crystal & symmetry & system & theory & remark & result \\
\hline
cubic Sc2O3 & Ia-3 & In migration by the vacancy mechanism, path: the lowest for long-range travel, on Sc's site, paired with a vacancy of Sc, charge -3 & PBEsol & not checked against measurements & migration barrier 2.33 eV \\
N1 Zr1 & Fm$\bar{3}$m & vacancy-mediated migration of In, substitutional on the N site, paired with V_N & RPBE on r²SCAN geometries & not checked against measurements; activation energies built on it missed their lab check & migration barrier (in all three dimensions) 2.91 eV; top of the highest hop in which the guest moves (above the lowest guest-vacancy pair) 2.15 eV \\
C1 W2 & P$\bar{3}$1m & vacancy-mediated migration of Rh, substitutional on the W site, paired with V_W & PBEsol on r²SCAN geometries & not checked against measurements; activation energies built on it missed their lab check & migration barrier (along [001]) 3.03 eV; upper bound on the migration barrier (in all three dimensions) 3.37 eV; top of the highest hop in which the guest moves (above the lowest guest-vacancy pair) 1.98 eV \\
transport of a substitutional Cl atom with an accompanying vacancy on the Al sublattice along the Σ3 (112)[1$\bar{1}$0] symmetric tilt grain boundary of CsCl-prototype RhAl & - & - & RPBE & not checked against measurements & migration barrier (along [1-10]) 2.53 eV; migration barrier (along [11-1]) 3.16 eV; migration barrier in the easiest direction minus the bulk's 0.53 eV; migration barrier in the easiest direction minus the bulk's, plus the segregation energy -0.52 eV \\
Os & P6$_3$/mmc & vacancy-mediated migration of Nb, substitutional on the Os site, paired with V_Os & PBEsol on r²SCAN geometries & not checked against measurements & migration barrier (within the (001) plane) 3.23 eV; upper bound on the migration barrier (in all three dimensions) 3.36 eV; top of the highest hop in which the guest moves (above the lowest guest-vacancy pair) 2.07 eV; solute-vacancy binding energy (positive if they attract) 0.18 eV \\
Mo1 N1 & Pnma & vacancy-mediated migration of Nb, substituting for Mo, with an Mo vacancy partner, cell setting b < c < a & r2SCAN & not checked against measurements; the perfect host can distort, which makes this less sure; activation energies built on it missed their lab check & migration barrier (along [010]) 2.91 eV; upper bound on the migration barrier (in all three dimensions) 2.94 eV; top of the highest hop in which the guest moves (above the lowest guest-vacancy pair) 2.53 eV \\
C1 Nb1 & Fm$\bar{3}$m & vacancy-mediated migration of Si, substitutional on the C site, paired with V_C & r2SCAN & not checked against measurements; activation energies built on it missed their lab check & migration barrier (in all three dimensions) 2.38 eV; top of the highest hop in which the guest moves (above the lowest guest-vacancy pair) 2.38 eV \\
Si2 Ti1 & Cmcm & vacancy-mediated migration of vanadium, substituting for Ti, with an Ti vacancy partner, cell setting a < c < b & optB86b-vdW on r²SCAN geometries & not checked against measurements; an upper bound; activation energies built on it missed their lab check & migration barrier (along [001]) 4.71 eV; upper bound on the migration barrier (within the (010) plane) 5.32 eV; upper bound on the migration barrier (in all three dimensions) 6.39 eV; top of the highest hop in which the guest moves (above the lowest guest-vacancy pair) 4.59 eV \\
diffusion of the interstitial N along the coincidence interface of Al3Sc(111) with Ru(0001) & - & domain matching at 3:13 surface unit cells, 16.1° twist, Ru carrying strains of 2.7% and 2.7% & r2SCAN & this method missed its lab check; an idealized interface & migration barrier (along [10-1]) 1.05 eV; migration barrier (along [-12-1]) 1.05 eV; migration barrier in the easiest direction minus the bulk's -0.01 eV; migration barrier in the easiest direction minus the bulk's, plus the segregation energy -0.70 eV \\
C1 Mo2 & Pbcn & Re$_{\mathrm{i}}$ diffusion, lattice constants a < c < b & optB86b-vdW on r²SCAN geometries & not checked against measurements & migration barrier (along [001]) 0.67 eV; migration barrier (in all three dimensions) 0.97 eV; solution energy at the highest saddle (against bulk Re) 6.61 eV; energy of the true interstitial above the lowest form, where it takes a host atom's site 0.15 eV; migration barrier as a true interstitial, never resting on a host atom's site 0.52 eV \\
Au & - & migration of the In$_{\mathrm{Au}}$–V$_{\mathrm{Au}}$ pair, path: the lowest for long-range travel & PBEsol & - & migration barrier 0.64 eV \\
Al2 Pt1 & Fm$\bar{3}$m & vacancy-mediated migration of Nb, substitutional on the Al site, paired with V_Al & optB86b-vdW on r²SCAN geometries & not checked against measurements; activation energies built on it missed their lab check & migration barrier (in all three dimensions) 1.15 eV; top of the highest hop in which the guest moves (above the lowest guest-vacancy pair) 1.15 eV \\
diffusion of the interstitial C along the coincidence interface of tetragonal MoSi2(110) with N-terminated WC-type TaN(0001) & - & periodic interface cell with 4:9 surface cells, 0.1° between the lattices, TaN strain 2.8% × 2.5% & r2SCAN & this method missed its lab check; an idealized interface; metastable, as the host can rebuild around the defect; some host atoms leave their sites in the lowest form & migration barrier (along [-111]) 1.86 eV; migration barrier (in the plane, perpendicular to [-111]) 1.86 eV; migration barrier in the easiest direction minus the bulk's 1.34 eV; migration barrier in the easiest direction minus the bulk's, plus the segregation energy -2.05 eV \\
diffusion of the pair of substitutional Ta and a vacancy on Al sites in bulk CsCl-type IrAl & - & - & RPBE & not checked against measurements & migration barrier 3.91 eV \\
Al2 Cu1 & I4/mcm & vacancy-mediated migration of Cd, substitutional on the Al site, paired with V_Al & optB86b-vdW on r²SCAN geometries & not checked against measurements; an upper bound; activation energies built on it missed their lab check & migration barrier (along [001]) 0.86 eV; upper bound on the migration barrier (within the (110) plane) 0.90 eV; upper bound on the migration barrier (in all three dimensions) 1.19 eV; top of the highest hop in which the guest moves (above the lowest guest-vacancy pair) 0.84 eV \\
zinc-blende GaAs & F-43m & Ni migration by the interstitial mechanism, path: the lowest for long-range travel, charge 0 & HSE06 & - & migration barrier 0.44 eV \\